{"formula": "missing O atom near the interface of amorphous SiO2 with amorphous InGaZnO4, atomistic model 2", "case": "4.4 Å from interface 2 in a-SiO2, coordinated by 2 Si", "xc": "DFT-HSE06", "remark": "one site in one model; one charge is only metastable; this method missed its lab check", "(+2/+1) charge transition level above the VBM of amorphous InGaZnO4 [eV]": 2.73, "E_CBM(a-InGaZnO4) − ε(+2/+1) [eV]": -0.11, "(+2/+1) charge transition level above the VBM of amorphous SiO2 [eV]": 3.70, "E_CBM(a-SiO2) − ε(+2/+1) [eV]": 3.77}